Simulation summary

Crystal; Case; Theory; Remark; Result
(0001) face of α-quartz (SiO2), originally adsorbate-free and capped by Si-O-Si bridges, with 4.9 × 10¹⁴ O atoms/cm² each replaced by 2 Cl; simulation cell with a 1.44 nm² cross-section parallel to the surface; r²SCAN+rVV10; "a rebuilt layer, which a real surface needn't reach; from a provisional projection"; "average ICOHP of uncleaved silicon–oxygen back bonds before the surface is modified (raised surface Si with 2 added Cl attached) -9.17 eV; post-modification average ICOHP of the intact back-bonds to O from a raised surface Si coordinated to 2 added Cl -8.58 eV"
hydroxylated α-Al2O3(1-102), with 4.1 terminal OH and 4.1 bridging OH per nm², after adsorbing 0.8 HCl per nm²; simulation cell with a 1.22 nm² cross-section parallel to the surface; r²SCAN+rVV10; "from a provisional projection; the starting surface has a lower form"; "initial mean ICOHP of intact Al–O backbonds, surface Al later bonded to 1 added Cl -4.15 eV; back-bond strength as mean ICOHP after modification, intact Al–O bonds of surface Al bonded to 1 added Cl -4.42 eV"
(001) surface of monoclinic WO3, bare at first, after ligand exchange of 2.8 O per nm² at a ratio of 2 Br per O; simulation cell with a 1.08 nm² cross-section parallel to the surface; r²SCAN+rVV10; from a provisional projection; "initial mean ICOHP of intact W–O backbonds, surface W later bonded to 1 added Br -6.62 eV; back-bond strength as mean ICOHP after modification, intact W–O bonds of surface W bonded to 1 added Br -6.83 eV"
hydroxylated m-ZrO2(001) (7.5 bridging OH nm⁻²) after exchange of 5.6 OH nm⁻² for Br; simulation cell with a 1.07 nm² cross-section parallel to the surface; r²SCAN+rVV10; from a provisional projection; "initial mean ICOHP of intact Zr–O backbonds, surface Zr later bonded to 1 added Br -4.14 eV; back-bond strength as mean ICOHP after modification, intact Zr–O bonds of surface Zr bonded to 1 added Br -4.51 eV"
initially bare MgO (100) (0.7 nm⁻² O → S); simulation cell with a 1.41 nm² cross-section parallel to the surface; r²SCAN+rVV10; from a provisional projection; "initial mean ICOHP of intact Mg–O backbonds, surface Mg later bonded to 1 added S -1.36 eV; back-bond strength as mean ICOHP after modification, intact Mg–O bonds of surface Mg bonded to 1 added S -1.32 eV"
initially bare rutile SnO2(110), after adsorbing 2.3 HF per nm²; 1.29 nm² cell; r²SCAN+rVV10; "from a provisional projection; sensitive to the slab's thickness"; "initial mean ICOHP of intact Sn–O backbonds, surface Sn later bonded to 1 added F -5.00 eV; back-bond strength as mean ICOHP after modification, intact Sn–O bonds of surface Sn bonded to 1 added F -4.43 eV"